DFT-r2SCAN run on TiNb5W2Al4 (space group I4mm, No. 107) finished: atomic volume = 16.6 Å³ per atom
DFT-HSE06 run on HfTiMoCu (space group F-43m, No. 216) finished: atomic volume = 16.2 Å³ per atom
DFT-PBEsol run on In2Al3P4Sb (space group R3m) finished: atomic volume = 24.0 Å³ per atom
r2SCAN-L run on Sr2OTe (space group P4/nmm) finished: atomic volume = 27.1 Å³ per atom
optB86b-vdW run on Sr2Ca3Bi2O2 (space group P-4m2, No. 115) finished: atomic volume = 25.9 Å³ per atom
SevenNet-0 (machine-learned potential) run on VRu2Si (space group Fm-3m), at 7.5 GPa (remark: not the ground state) finished: atomic volume = 12.8 Å³ per atom
SevenNet-0 (machine-learned potential) run on TiWSi2 (space group Pmn21) finished: atomic volume = 14.4 Å³ per atom
SevenNet-l3i5 (machine-learned potential) run on Ta4C2PS (space group P-6m2) finished: atomic volume = 13.8 Å³ per atom